Simulation summary

rhombohedral SnB2TiO6 (#148) (ε_biax = +0.8% in the (11-20) plane) was studied in HSE06, where its theoretical E_gap equals 3.23 eV.